compound	symmetry	theory	formation energy per atom [eV per atom]
SnTl4S4	#10	r²SCAN+rVV10	-0.43